Calculated properties

compound	symmetry	case	functional	intrinsic resistivity at 300 K [μΩ cm]
ScZr3	P-6m2	lattice fixed to that of YZr3	r2SCAN	94.6